intermediate structure of antiparallel bilayer ZrSe₂ halfway between its AbC-AcB and AbC-BaC states, registry given bottom first, anions in caps, symmetric dual-gate FET doping, electronic T = 300 K, frozen ions
functional: rev-vdW-DF2 with spin-orbit coupling
remark: not checked against measurements
electronic free energy relative to AbC AcB stacking with 3×10¹³ holes per cm²: 12.97 meV per unit cell
electronic free energy relative to AbC AcB stacking with 1×10¹³ holes per cm²: 13.19 meV per unit cell
electronic free energy relative to AbC AcB stacking with 0.3×10¹³ holes per cm²: 13.18 meV per unit cell
electronic free energy relative to AbC AcB stacking with no carriers: 13.14 meV per unit cell
electronic free energy relative to AbC AcB stacking with 0.3×10¹³ electrons per cm²: 13.16 meV per unit cell
electronic free energy relative to AbC AcB stacking with 1×10¹³ electrons per cm²: 13.12 meV per unit cell